1. gaseous GaH2(OH), name: dihydrido(hydroxo)gallium: G0W0@ωB97X-D3(BJ)//ωB97X-D3(BJ) BE of occupied level 1 (levels counted from the highest, degeneracies grouped) 11.4 eV